Calculated properties

| Crystal | Symmetry | System | Theory | Remark | Result | experimental value |
|---|---|---|---|---|---|---|
| orthorhombic Pt<sub>10</sub>ZnHgAl<sub>4</sub> | Immm, no. 71 | - | r²SCAN | - | volume 15 Å³/atom | - |
| hexagonal Sc<sub>6</sub>IrAs<sub>2</sub> | P-62m, no. 189 | (10-10) slab, 12.6 Å film | LDA | - | work function 2.6 eV | - |
| tetragonal In<sub>8</sub>N<sub>3</sub>As<sub>5</sub> | I-4m2, no. 119 | selenium incorporated on the arsenic sublattice (Se<sub>As</sub>) (site 1 of 2), 1 in 10 | PET-OMAD-S (machine-learned potential) | - | substitution energy -0.9 eV | - |
| trigonal Hf<sub>2</sub>Ni<sub>3</sub>CuAl<sub>2</sub> | P3m1, no. 156 | neutral aluminum monovacancy (V<sub>Al</sub>) (next to 6 Ni), 32-atom cell | LDA | - | density of states within about 0.4 eV of the Fermi level 0.592 states/eV per atom | - |
| orthorhombic Ag<sub>5</sub>AuCu<sub>10</sub> | Immm, no. 71 | - | PBEsol+D3(BJ) | doubtful: it includes the strain energy of another functional's geometry | energy of mixing from Au3Cu5 and Ag3Cu5 in the Cmmm structure -10.75 meV/atom | - |
| triclinic CuWO4 | P-1 | (110) surface, 10.3 Å film | HISS | not the ground state; doubtful: this k-mesh is coarse for a metal | electron affinity 4.7 eV | - |
| tetragonal FeRh<sub>2</sub>Ge | I4/mmm, no. 139 | - | HSE | - | net moment 1.1 μB/atom | FeRh2Ge (phase not stated): saturation moment per atom = 0.547 μB (77 K, in 3 kOe) |
| alpha-CuAlBr<sub>4</sub> | - | (101) slab, 10.0 Å film | PBEsol+D3(BJ) | - | electron affinity 2.9 eV | - |
| tetragonal CuMn<sub>5</sub>S<sub>8</sub> | I-4m2, no. 119 | germanium incorporated on the manganese sublattice (Ge<sub>Mn</sub>) (4-fold site), 1 in 10 | optB88-vdW | - | density of states within about 0.4 eV of the Fermi level 0.562 states/eV per atom; spin polarisation near the Fermi level -65.85 %; net spin moment of the cell 11.01 μB; largest spin moment on one atom 3.486 μB | - |
| Mg<sub>2</sub>Co<sub>3</sub>Ga | - | (10-10)-oriented film, about 8 Å thick (on the ordered crystal's own axes), with Cu for the outermost Co | HSE | - | net moment 0.8 μB/atom | - |
| rhombohedral RbNa<sub>2</sub>Au<sub>3</sub>BiSb | R3m, no. 160 | - | HSE12 | - | volume 28 Å³/atom | - |
| KAuCl2 | C2/m | (100) surface, 16.3 Å film | GGA-PBEsol | - | electron affinity 2.8 eV | - |
| tetragonal CoPt<sub>2</sub>Cu | I4/mmm, no. 139 | (100) slab, 5.7 Å film | GGA-PBEsol | - | net moment 0.7 μB/atom | - |
| Ru2IrCuAl2 | P4/mmm | - | GGA-PBEsol | - | density of states within about 0.4 eV of the Fermi level 0.900 states/eV per atom | - |
| Pt3NiAl5 | P3m1 | neutral Al-on-Ni antisite, 36-atom cell | r²SCAN | - | largest shift of a host atom 0.054 Å | - |
| rhombohedral KBO<sub>2</sub> | R-3c, no. 167 | neutral boron monovacancy (V<sub>B</sub>), 48-atom cell | GGA-PBEsol | - | net spin moment of the cell 1 μB; largest spin moment on one atom 0.360 μB | - |
| FePdSb4 | P21/c | (010) surface, 9.5 Å film | HISS | doubtful: it includes the strain energy of another functional's geometry | surface energy 0.7 J/m2 | - |
| Pt<sub>4</sub>Ag | - | (101)-oriented film, about 10 Å thick ({531} on the underlying cubic axes), with Rh for the outermost Pt | r²SCAN | doubtful | work function 4.7 eV | - |
| orthorhombic RhCu<sub>5</sub> | Cmmm, no. 65 | (100) slab, 5.5 Å film | r2SCAN+SOC | - | work function 4.8 eV | - |
| tetragonal MnAl | I4<sub>1</sub>/amd, no. 141 | (101) slab, 6.6 Å film | GGA-PBEsol | - | mean distance to the nearest neighbour 2.551 Å; distance between the film's outermost nuclei 5.638 Å; shortest distance between two atoms 2.518 Å | - |
| monoclinic RbMgMnCl<sub>6</sub> | C2, no. 5 | (100) slab, 13.0 Å film | HSEsol | - | electron affinity 6.1 eV | - |
| trigonal Mg<sub>3</sub>ScZn<sub>8</sub> | P3m1, no. 156 | neutral zinc monovacancy (V<sub>Zn</sub>) (site 1 of 4), 36-atom cell, from the pure elements | GGA-PBEsol | - | defect formation energy 0.9 eV | - |
| monoclinic Tl<sub>2</sub>HgBr<sub>4</sub> | C2/m, no. 12 | - | HSEsol | - | calculated band gap 2.8 eV | - |
| monoclinic RhAu<sub>3</sub>Cu<sub>4</sub> | C2/m, no. 12 | - | PET-MAD-S 1.6 (machine-learned potential) | - | energy of formation 0.0 eV/atom | - |